Simulation summary

Mo3NbSSe7 [#156], under biaxial strain of -1.6% in the (0001) plane by r2SCAN+rVV10 → lattice constant a 3.274 Å, lattice constant c 26.06 Å, density 6.628 g/cm³, mean distance to the nearest neighbour 2.515 Å, shortest distance from Nb to its first shell of neighbours 2.562 Å, longest distance from Nb to its first shell of neighbours 2.564 Å
C18H8B2N4O4 [#2], P = 1 GPa by CHGNet 0.3.0+D3(BJ) (machine-learned potential) → lowest optical phonon at the zone centre (negative if imaginary) -37.06 cm⁻¹
AuNiCr2 [#123], +1.2% uniaxial deformation along [110] by HSE → calculated band gap 0.00 eV
AlPtSr [#198], lattice parameters set to SrPtGa values by LAK → calculated band gap 0.00 eV